| Crystal | Case | Theory | Remark | Result |
|---|---|---|---|---|
| MoCp2Cl2 adsorbed on Mo(110) precovered with 6.8 Cl per nm² | 1.75 nm² of surface per periodic cell | r2SCAN+rVV10//rev-vdW-DF2 | the same calculation in rev-vdW-DF2 missed its lab check on clean surfaces; an adsorbed state may be short-lived | adsorption energy E_ads (negative = bound) -1.70 eV |
| ZnEt2 adsorbed on bare α-Al2O3(1-102) | not dissociated, surface concentration 0.82E14 cm-2 | ωB97M-V//r2SCAN+rVV10 | not checked against measurements | adsorption energy (negative if bound) -1.72 eV |
| Cl* on F-precovered, Si-terminated tetragonal MoSi₂(112) (14.5 F/nm²) | 1.24 nm² of surface per periodic cell | optB88-vdW//rev-vdW-DF2 | the same calculation in rev-vdW-DF2 missed its lab check on clean surfaces; the surface itself rearranges; the layer rearranges into a higher form than its reference, and a lower one may exist; the layer has a lower arrangement that the search missed; may include a further rebuilding of the surface | adsorption energy E_ads (negative = bound) -3.07 eV; adsorption energy penalty vs. the clean surface (positive = weaker binding) 0.70 eV |
| N₂H₄* on NH-precovered Ru(101̄5), 8.9 NH nm⁻² | 1.35 nm² of surface per periodic cell | r2SCAN+rVV10//rev-vdW-DF2 | the same calculation in rev-vdW-DF2 missed its lab check on clean surfaces | adsorption energy E_ads (negative = bound) -1.30 eV; adsorption energy penalty vs. the clean surface (positive = weaker binding) 0.95 eV |
| O₃ on Cp-precovered Ir(111) (1.9 Cp/nm²) | 1.61 nm² of surface per periodic cell | rev-vdW-DF2 | this method missed its lab check on clean surfaces; includes a transfer of charge that depends on the cell, and is probably overstated; an adsorbed state may be short-lived; only a state on top of the layer, and a chemisorbed one may have been missed; it may split as it lands; the layer has a lower arrangement that the search missed | adsorption energy E_ads (negative = bound) -0.91 eV |
| Mo(CO)₆ on a Si(100)-(2×1) slab whose dimer atoms each carry one F | not dissociated, surface concentration 0.85E14 cm-2 | rev-vdW-DF2//r2SCAN+rVV10 | not checked against measurements | adsorption energy (negative if bound) -0.50 eV |
| CH₃ coadsorbed with acac on Rh(211) (acac preadsorbed at 1.7 nm⁻²) | 1.78 nm² cell, acac: acetylacetonate | r2SCAN+rVV10//rev-vdW-DF2 | the same calculation in rev-vdW-DF2 missed its lab check on clean surfaces; the slab's lower magnetic state isn't used | adsorption energy E_ads (negative = bound) -2.39 eV |
| NF₃ adsorption on clean P4_2/mnm SnO₂(110) | not dissociated, surface concentration 0.78E14 cm-2 | r2SCAN+rVV10 | not checked against measurements; depends on the slab's thickness; at best metastable, as a reacted form is lower in r2SCAN+rVV10 | adsorption energy (negative if bound) -0.57 eV |
| HNMe2 adsorbed on Cu(100), with half a layer of Cl in fourfold hollows (c(2×2)) | not dissociated, surface concentration 0.99E14 cm-2 | rev-vdW-DF2 | not checked against measurements | adsorption energy (negative if bound) -0.29 eV |
| O₂ adsorption on clean P4_2/mnm GeO₂(110) | not dissociated, surface concentration 0.93E14 cm-2 | r2SCAN+rVV10 | not checked against measurements; depends on the slab's thickness | adsorption energy (negative if bound) -0.28 eV |
| Ta(NMe2)5 adsorbed on fluorinated wurtzite ZnO(10-10), with 11.9 F per nm² | not dissociated, surface concentration 0.50E14 cm-2 | RPBE-D3//r2SCAN+rVV10 | not checked against measurements; the gap nearly closes, so it's sensitive to the cell and method; the surface is metastable, as it has a lower form; a bond of the surface opens | adsorption energy (negative if bound) -1.95 eV |
| Ni(CH₂CHCH₂)₂_ad on the NiAl(110) facet terminated by both Al and Ni and already bearing CH₂CHCH₂ at a surface density of 2.1 nm⁻² | 0.94 nm² of surface per periodic cell | RPBE//rev-vdW-DF2 | the same calculation in rev-vdW-DF2 missed its lab check on clean surfaces | adsorption energy E_ads (negative = bound) 1.19 eV; adsorption energy penalty vs. the clean surface (positive = weaker binding) 0.63 eV |